Calculations on the gas-phase oxidative addition of HF to RhH(CO)3 to form RhH2F(CO)3 with ωB97X-D3(BJ) yield a reaction entropy at 298 K and 1 bar of -138.1 J/(mol K) and a zero-point contribution to the reaction enthalpy of 7.1 kJ/mol. With ωB97X-D3(BJ), we obtain for the gas-phase formation of MoO(OOH)F3 and HF from MoOF4 and H2O2 by protonolysis a reaction entropy at 298 K and 1 bar of -13.3 J/(mol K) and a zero-point contribution to the reaction enthalpy of -5.1 kJ/mol. Calculations on the gas-phase abstraction Ti(N(CH3)2)2Cl2 + CH3 → Ti(N(CH3)2)2Cl + CH3Cl with ωB97X-D3(BJ) yield a reaction entropy at 298 K and 1 bar of 14.2 J/(mol K) and a zero-point contribution to the reaction enthalpy of 15.2 kJ/mol. With ωB97X-D3(BJ), we obtain for the gas-phase protolysis IrCp(CO)2 + HCl → IrCl(CO)2 + CpH a reaction entropy at 298 K and 1 bar of 39.4 J/(mol K). Calculations on the gas-phase protolytic release of MeCpH from (MeCp)Rh(chd) by CH3OH, leaving Rh(CH3O)(chd) (MeCpH: 1-methylcyclopentadiene, chd: 1,3-cyclohexadiene) with ωB97X-D3(BJ) yield a reaction entropy at 298 K and 1 bar of 31.2 J/(mol K) and a zero-point contribution to the reaction enthalpy of -3.4 kJ/mol. With ωB97X-D3(BJ), we obtain for the gas-phase reaction Hf(CH3O)(MeCp)2(CH3) + SiH(NH2)3 → HfH(CH3O)(MeCp)(CH3) + Si(NH2)3(cyclo[C(CH3)CHCHCHCH]) (second reactant: a molecular model of a hydride on nitride; surface modeled: silicon nitride) a reaction entropy at 298 K and 1 bar of 44.2 J/(mol K) and a zero-point contribution to the reaction enthalpy of -11.6 kJ/mol. With ωB97X-D3(BJ), we obtain for the exchange reaction SiHCl2CH3(g) + Al(CH3)3(g) → SiCl2(CH3)2(g) + AlH(CH3)2(g) a reaction entropy at 298 K and 1 bar of -6.5 J/(mol K) and a zero-point contribution to the reaction enthalpy of -0.9 kJ/mol. With ωB97X-D3(BJ), we obtain for the gas-phase protolysis RuCp2 + CH3CH2OH → Ru(CH3CH2O)Cp + CpH a reaction entropy at 298 K and 1 bar of 46.0 J/(mol K) and a zero-point contribution to the reaction enthalpy of -4.7 kJ/mol. With ωB97X-D3(BJ), we obtain for the exchange reaction TiH3Br(g) + BH3(g) → TiH4(g) + BH2Br(g) a reaction entropy at 298 K and 1 bar of -1.7 J/(mol K) and a zero-point contribution to the reaction enthalpy of -4.0 kJ/mol. Calculations on the gas-phase ligand exchange HfHI3 + BH3 → HfH2I2 + BH2I with ωB97X-D3(BJ) yield a reaction entropy at 298 K and 1 bar of 27.1 J/(mol K) and a zero-point contribution to the reaction enthalpy of -2.1 kJ/mol. With ωB97X-D3(BJ), we obtain for the gas-phase abstraction Nb(N(CH3)2)5 + CH3 → Nb(CH3NCH2)(N(CH3)2)4 + CH4 a reaction entropy at 298 K and 1 bar of 23.5 J/(mol K) and a zero-point contribution to the reaction enthalpy of 3.6 kJ/mol. Calculations on the gas-phase protolysis Pt(CH3)3Cp + CH3OH → Pt(CH3O)(CH3)3 + CpH with ωB97X-D3(BJ) yield a reaction entropy at 298 K and 1 bar of 14.0 J/(mol K) and a zero-point contribution to the reaction enthalpy of -3.3 kJ/mol. Calculations on the gas-phase reaction Cr(Me-amd)3 + H2O → Cr(OH)(Me-amd)2 + HMe-amd (Me-amd: N,N'-dimethylacetamidinato) with PBE0-D3(BJ) (remark: not checked against measurements) yield a reaction entropy at 298 K and 1 bar of 31 J/(mol K). Calculations on the Ga(C2H4)(C2H5)2 + HCl abstraction channel of the gas-phase Cl + Ga(C2H5)3 reaction with ωB97X-D3(BJ) yield a reaction entropy at 298 K and 1 bar of 19.4 J/(mol K) and a zero-point contribution to the reaction enthalpy of -13.7 kJ/mol. Calculations on the gas-phase ligand exchange Ir(cod)Cp + AlH3 → IrH(cod) + AlH2Cp (cod: 1,5-cyclooctadiene) with ωB97X-D3(BJ) yield a reaction entropy at 298 K and 1 bar of 47.5 J/(mol K) and a zero-point contribution to the reaction enthalpy of 3.4 kJ/mol. Calculations on the gas-phase oxidative addition Rh(EtCp)(CO) + CH3CH2I → Rh(C2H5)(EtCp)I(CO) with ωB97X-D3(BJ) yield a reaction entropy at 298 K and 1 bar of -194.9 J/(mol K) and a zero-point contribution to the reaction enthalpy of 8.5 kJ/mol. Calculations on the gas-phase ligand exchange MoO(CH3)3Cl + Al(CH3)3 → MoO(CH3)4 + Al(CH3)2Cl with ωB97X-D3(BJ) yield a reaction entropy at 298 K and 1 bar of 14.2 J/(mol K) and a zero-point contribution to the reaction enthalpy of -2.0 kJ/mol. Calculations on the gas-phase reaction Hf(CH3O)3Cp + SiF(OH)(OSiH3)2 → Hf(OSiF(OSiH3)2)(CH3O)3 + CpH (second reactant: a molecular model of a silanol beside a fluoride; surface modeled: silica) with ωB97X-D3(BJ) yield a reaction entropy at 298 K and 1 bar of -43.0 J/(mol K). Calculations on the gas-phase oxidative addition of N2H4 to Pt(CH2CHCH2)2 to form Pt(CH2CHCH2)2(NH2)2 with ωB97X-D3(BJ) (remark: a species has a lower, rearranged form) yield a reaction entropy at 298 K and 1 bar of -169.9 J/(mol K) and a zero-point contribution to the reaction enthalpy of 2.2 kJ/mol. Calculations on the SiCl3 + HF abstraction channel of the gas-phase F + SiHCl3 reaction with ωB97X-D3(BJ) yield a reaction entropy at 298 K and 1 bar of 20.7 J/(mol K) and a zero-point contribution to the reaction enthalpy of 0.1 kJ/mol. Calculations on the gas-phase silylation MoI4 + Si2H6 → Mo(SiH3)I3 + SiH3I with ωB97X-D3(BJ) yield a reaction entropy at 298 K and 1 bar of 16.4 J/(mol K) and a zero-point contribution to the reaction enthalpy of 2.3 kJ/mol. Calculations on the gas-phase abstraction Ru(CH2CHCHCH2)(PhEt) + Br → Ru(cyclo[C(CHCH3)CHCHCHCHCH])(CH2CHCHCH2) + HBr (PhEt: ethylbenzene) with ωB97X-D3(BJ) yield a reaction entropy at 298 K and 1 bar of 29.7 J/(mol K) and a zero-point contribution to the reaction enthalpy of -20.9 kJ/mol. Calculations on the gas-phase ligand exchange HfH3Cl + SiH4 → HfH4 + SiH3Cl with ωB97X-D3(BJ) yield a reaction entropy at 298 K and 1 bar of -1.2 J/(mol K) and a zero-point contribution to the reaction enthalpy of -2.7 kJ/mol. With ωB97X-D3(BJ), we obtain for the gas-phase formation of W(CH3)4Cl2 and CH4 from W(CH3)5Cl and HCl by protonolysis a reaction entropy at 298 K and 1 bar of -7.7 J/(mol K) and a zero-point contribution to the reaction enthalpy of 10.2 kJ/mol.